{"compound": "amorphous In-Ga-Zn oxide (In:Ga:Zn = 2:1:2)", "system": "Ga atom (bonded to 4 O; to 5 O without the defect; 3.89 Å from the defect) at an O vacancy (charge +2; the missing O was bonded to 2 In, 1 Ga and 1 Zn; nearest metals Zn at 1.9 Å, Ga at 2.0 Å, In at 2.4 Å, In at 2.6 Å and Ga at 3.3 Å)", "method": "r²SCAN", "remark": "such values missed their lab check; a learned potential made the glass", "nuclear quadrupole coupling constant C_Q of ⁷¹Ga [MHz]": -21.5, "asymmetry parameter η of the electric field gradient tensor": 0.84}
{"compound": "amorphous Ga-Zn oxide (Ga:Zn = 5:1)", "system": "Ga atom (bonded to 4 O at 1.83 to 1.88 Å), defect-free, quenched sample 2", "method": "r²SCAN", "remark": "such values missed their lab check; a learned potential made the glass", "nuclear quadrupole coupling constant C_Q of ⁷¹Ga [MHz]": 20.0, "asymmetry parameter η of the electric field gradient tensor": 0.41}
{"compound": "low-density amorphous InGaZnO₄ (4.75 g/cm³)", "system": "Ga atom (bonded to 4 O at 1.81 to 1.97 Å), pristine, quenched model 7", "method": "LAK on r2SCAN geometries", "remark": "such values missed their lab check; a learned potential made the glass", "nuclear quadrupole coupling constant C_Q of ⁷¹Ga [MHz]": 47.9}
{"compound": "amorphous In-Ga-Zn-O (In:Ga:Zn = 1:1:4)", "system": "Ga atom (bonded to 4 O at 1.82 to 1.87 Å), pristine, quenched model 1", "method": "r²SCAN", "remark": "such values missed their lab check; a learned potential made the glass", "nuclear quadrupole coupling constant C_Q of ⁷¹Ga [MHz]": -9.2, "asymmetry parameter η of the electric field gradient tensor": 0.82}